DFT results

Nb3WO8 [Pm-3m, cubic], +2.4% uniaxial strain along [111] by HSE06 hybrid DFT → density of states N(E) averaged over approximately E_F ± 0.4 eV 0.694 states/eV per atom, E_strain 1.413 meV atom⁻¹, uniaxial stress (+ tensile, − compressive) 3.231 GPa
Cs2KTlF4 [Cm, monoclinic] by r2SCAN meta-GGA → m_h* (harmonic average over directions) 1.122 m_e, highest Gamma-point phonon wavenumber of the calculated cell 217.9 1/cm, mixing enthalpy with respect to R3m Cs3TlF4 and R3m K3TlF4 31.10 meV atom⁻¹
W3Mo [Cmmm, orthorhombic] by PET-OMAD-S (machine-learned potential) → formation energy per atom 0.00 eV per atom
Ag4TiTe4 [I-42m, tetragonal], -3% biaxial strain in the (110) plane by r²SCAN+rVV10 → E_strain 12.03 meV atom⁻¹, mean in-plane stress σ_∥ (positive = tensile) -2.309 GPa
CdZn4SeTe4 [R3m, rhombohedral] by Stillinger-Weber (force field) → lowest ω_opt(Γ) (< 0 if imaginary) 34.68 1/cm
AgInCl4 [I-4, tetragonal] by DFT-LDA → incompressibility 18 GPa
Cs3KS2 [P-4m2, tetragonal] by SevenNet-l3i5+D3(BJ) (machine-learned potential) → mean atomic volume 42.1 Å3/atom
AsSe2S3F [P1, triclinic] by HSE06+D3(BJ) (remark: doubtful: it relaxed to a cell whose proportions differ from the given one's by over 8%) → calculated energy band gap 1.47 eV
In3NAsSb [P3m1, trigonal], -1% uniaxial strain along [1-100] by r2SCAN meta-GGA (remark: doubtful) → electron-phonon resistivity at 300 K 101.5 micro-ohm cm
CsSrH2F [P4/mmm, tetragonal] by HSE06 hybrid DFT → mean atomic volume 22.7 Å3/atom
CaAu2AgZn2 [P-3m1, trigonal] by HSE06 hybrid DFT → density of states N(E) averaged over approximately E_F ± 0.2 eV 0.301 states/eV per atom
Li4RaSb2 [R-3m], +1% biaxial strain in the (0001) plane by HSEsol → calculated energy band gap 1.03 eV